Task: estimate the B2GP-PLYP-D3(BJ)//ωB97X-D3(BJ) result for the gas-phase dissociative electron attachment e⁻ + AlMe2(NH2) → AlMe2⁻ + NH2 (remark: not checked against measurements).
Answer: thermodynamic threshold (T = 0 K) 3.85 eV

Task: estimate the transition-state theory on PBE0-D3(BJ) result for the gas-phase reaction NbO(NMe2)3 → Nb(O)H(NMe2)2 + MeN=CH2 (remark: not checked against measurements; the saddle lies below the separated products).
Answer: log10 k_uni (s⁻¹) in the high-pressure limit at 200 °C -8.3, log10 k_uni (s⁻¹) in the high-pressure limit at 300 °C -4.5 and log10 k_uni (s⁻¹) in the high-pressure limit at 400 °C -1.9

Task: estimate the PBEsol + Landauer transport result for the (20-23)[1-210] symmetric tilt grain boundary in AlB2-type TiB2 (remark: the same calculation in r2SCAN missed its lab check on pure metals' clean boundaries).
Answer: area-normalized resistance 4.85 fΩ m², average reflection probability R 60.5 % and G/A (Landauer) 0.1248 ×10¹⁵ S/m²

Task: estimate the rev-vdW-DF2 result for adsorbed H2O on Al-terminated Al3Ti(110) (remark: this method missed its lab check on binding energies).
Answer: ΔG_ads (harmonic approximation, 200 °C, 10 Pa) 0.56 eV, ΔG_ads (harmonic approximation, 300 °C, 10 Pa) 0.77 eV and ΔG_ads (harmonic approximation, 400 °C, 10 Pa) 0.98 eV

Task: estimate the detailed balance with unit sticking on RPBE//rev-vdW-DF2 result for CH3OH on the Sc/Si-terminated ScSi(010) surface (c < a < b setting) (remark: the same calculation in rev-vdW-DF2 missed its lab check on binding energies; the program warned about an electronic state).
Answer: log₁₀ of the desorption rate coefficient in s⁻¹ at 200 °C 11.3, log₁₀ of the desorption rate coefficient in s⁻¹ at 300 °C 12.0 and log₁₀ of the desorption rate coefficient in s⁻¹ at 400 °C 12.5

Q: What does HSE06 on r2SCAN geometries give for an O atom (bonded to 2 In and 1 Zn at 1.92 to 2.12 Å) in In-Ga-Zn oxide (amorphous, 4:2:3 metal atomic ratio) (quenched structure 6, no defects) (remark: such values missed their lab check; a learned potential made the glass)?
A: The ¹⁷O quadrupolar coupling constant C_Q is 5.59 MHz.

Task: estimate the PBE0-D3(BJ) result for the gas-phase reaction W(CO)5(CNMe) → W(CO)4(CNMe) + CO (CNMe: methyl isocyanide).
Answer: initial-state W-C bond length for the ligand that is lost 2.041 Å, total Wiberg-Mayer bond order to the leaving ligand 0.84, relaxed stretching force constant of the bond being broken 247 N/m, q_Bader(leaving ligand) in the reactant -0.29 e and vertical bond dissociation energy, electronic energy only 224 kJ/mol

Q: What does HSE06 on r2SCAN+rVV10 geometries give for In-Nb co-doped Pbcn Hf0.5Zr0.5O2 (12.5 cat.% In, 12.5 cat.% Nb) (fully relaxed, single Hf12Zr12In4Nb4O64 SQS) (remark: not checked against measurements)?
A: The energy relative to the polar orthorhombic Pca2_1 phase is -28.9 meV per formula unit.

Q: What does transition-state theory on rev-vdW-DF2//r2SCAN+rVV10 give for the reaction Hf(NMe2)4 → C8H23HfN4* + H* (by C-H scission; Hf(NMe2)4 = tetrakis(dimethylamido)hafnium) at a full inhibitor layer of methanesulfonic acid (bound by MeSO3H → CH3SO3* + ½ H2; 5.4 per nm²), less one molecule per cell, on pristine Cu(111) (1.48 nm² surface unit cell, gas-phase pressure of 10 Pa) (remark: not checked against measurements; an unconfirmed saddle; assumes that the H is carried off; the inhibitors move aside, over an unknown barrier; the reference layer relaxed to a lower form; with estimated vibrations)?
A: The log10(r_net / s⁻¹) per site at 150 °C, competing reactions neglected is 1.5, the log10(r_net / s⁻¹) per site at 250 °C, competing reactions neglected is 0.2 and the log10(r_net / s⁻¹) per site at 350 °C, competing reactions neglected is -0.7.

Task: estimate the ωB97M-V//r2SCAN+rVV10 result for AlMe3 adsorbed on bare GaN(10-10) (coverage 1.01 per nm², reacted: split into AlCH3 (on Ga and N) and 2 × CH3 (on Ga), 2 Al-C bonds opened) (remark: not checked against measurements; counts from the monomer, though the vapour can be largely dimers; other products may be lower).
Answer: ΔE_ads, reactive, from the gas phase (exothermic < 0) -3.52 eV

Task: estimate the PBEsol (partly with r2SCAN force constants) + Boltzmann transport (3- and 4-phonon and isotope scattering) result for InN (indium mononitride) (mean over all directions) (remark: the host's gap nearly or wholly closes in this functional; only informally compared with measurements).
Answer: lattice thermal conductivity at 300 K with a boundary scattering length of 20 nm 12.3 W/m·K, lattice thermal conductivity at 300 K with a boundary scattering length of 100 nm 33.9 W/m·K and lattice thermal conductivity at 300 K with a boundary scattering length of 1000 nm 76.7 W/m·K

Task: estimate the a collision-limit estimate on r2SCAN-D4//PBE0-D3(BJ) result for the gas-phase reaction GeMe3(iBu) → GeMe3 + iBu (remark: not checked against measurements).
Answer: log₁₀ of the upper-bound high-pressure-limit rate coefficient in s⁻¹ at 200 °C -12.6, log₁₀ of the upper-bound high-pressure-limit rate coefficient in s⁻¹ at 300 °C -6.9 and log₁₀ of the upper-bound high-pressure-limit rate coefficient in s⁻¹ at 400 °C -2.9

Q: What does DFT-r2SCAN give for an O vacancy near the interface of Al2O3 on Ge(001) (3.5 Å into the amorphous Al2O3 from interface 1, the upper (001) face of Ge against Al2O3, at a site bonded to 3 Al, Fermi level at the VBM of Ge, against O2 molecules) (remark: one site in one model; includes a wider rearrangement of the stack; not converged with the cell's size; a lower structure may be missing; not checked against measurements)?
A: The defect formation energy in charge state +2 is 4.11 eV.

Task: estimate the r2SCAN-D4//ωB97X-D3(BJ) result for the protonolysis reaction IrF6(g) + CH3OH(g) → Ir(CH3O)F5(g) + HF(g) (remark: the same calculation in ωB97M-V missed its lab check on activation energies; strong spin-orbit coupling is left out).
Answer: ΔH‡ for the quartet channel at T = 298 K referenced to the isolated reactants 125.8 kJ/mol

Q: What does r2SCAN+rVV10 give for pyridine adsorbed on clean (001) surface of C54-TiSi2 (1.57 nm² supercell) (remark: the slab has a lower form)?
A: The nearest-neighbor distance from the molecule's C to surface Si is 1.97 Å, the nearest-neighbor distance from the molecule's N to surface Si is 1.95 Å, the nearest-neighbor distance from the molecule's N to surface Ti is 2.29 Å, the maximum adsorption-induced C–N bond stretching in the molecule is 12 % and the total Bader charge of the adsorbed molecule is -1.46 e.

Q: What does transition-state theory on optB88-vdW//r2SCAN+rVV10 (no better than guessing on published processes) give for the initial uptake of Mo(CO)6 after the inhibitor HCOOH (100 Pa; a full layer wherever it stays) on bare Mo(110) vs. a-SiO2 (4.1 OH/nm²) (10 Pa precursor partial pressure) (remark: r2SCAN+rVV10 missed its lab check on sticking probabilities; first steps on ideal surfaces, not a film's selectivity; one patch of a glass that a learned potential made; the slab has a lower form; this approach missed its lab check on selectivity; uptake on SiO2 is rough)?
A: The log10(R_Mo(110)/R_SiO2) for uptake at 150 °C is -7.9 and the log10(R_Mo(110)/R_SiO2) for uptake at 250 °C is -7.2.